Computed values

Calculations on BaAu₂InGe [P4/nmm] with DFT (r2SCAN) yield a computed band gap of 0.00 eV. Calculations on Sc₂Ru₅P₃ [Cmc2₁] with DFT (r2SCAN) yield a computed band gap of 0.00 eV. With r²SCAN+rVV10, we obtain for LiBiBr₄ [C2/m] a computed band gap of 2.59 eV. With DFT (r2SCAN), we obtain for HoMoB₄ [Pbam] (remark: 4f levels left out) a computed band gap of 0.31 eV. Calculations on C11H11AgN2O3S [P-1] with hybrid DFT (HSE06) yield a computed band gap of 2.59 eV. Calculations on Ba₇TeSe₅ [Cmcm] with hybrid DFT (HSE06) yield a computed band gap of 0.00 eV. With hybrid DFT (HSE06), we obtain for Rb₂CrF₈ [C2/m] a computed band gap of 2.24 eV. With DFT (r2SCAN), we obtain for K₃SrCm₂O₆ [C2/m] a computed band gap of 0.00 eV. Calculations on Sc₅Si₂Se₂ [Cmce] with DFT (r2SCAN) yield a computed band gap of 0.00 eV. With DFT (r2SCAN), we obtain for Ac₂CuOsO₈ [P1̄] a computed band gap of 0.22 eV. Calculations on BiSb₃S₆ [P2₁/m] with hybrid DFT (HSE06) yield a computed band gap of 1.40 eV. Calculations on Sc₃Ni₆Zn₂ [Im3̄m] with DFT (r2SCAN) yield a computed band gap of 0.00 eV.